Simulation summary

## tetragonal Ag4Sn (1 1 0) in I4/m, no. 87, 4.6 Å film
PBEsol results
surface energy: 1.15 J/m2

## orthorhombic Ca6Pd5Ag (0 1 0) in Cmmm, no. 65, 7.4 Å film
r²SCAN results
surface energy: 0.81 J/m2

## orthorhombic Ag2In (0 1 0) in Pnma, no. 62, 4.2 Å film
r²SCAN results
surface energy: 0.74 J/m2

## rhombohedral PdNiF2 (11-20) in R-3m, no. 166, 8.6 Å film
BLYP results
remark: doubtful: it includes the strain energy of another functional's geometry
surface energy: 0.41 J/m2

## orthorhombic Ti3AuAl2 (1 0 0) in Cmmm, no. 65, 5.8 Å film
r²SCAN results
surface energy: 1.84 J/m2

## CrAlF6 in R-3, (11-20) surface, 5.0 Å film
r²SCAN+rVV10 results
remark: doubtful: it includes the strain energy of another functional's geometry
surface energy: 1.14 J/m2

## low-temperature orthorhombic NaCN in Pmmn, (001) surface, 4.9 Å film
PET-MAD-S 1.6 (machine-learned potential) results
surface energy: 0.48 J/m2

## orthorhombic KCuO2 (1 0 0) in Cmcm, no. 63, 6.7 Å film
PET-MAD-S 1.6 (machine-learned potential) results
surface energy: 0.32 J/m2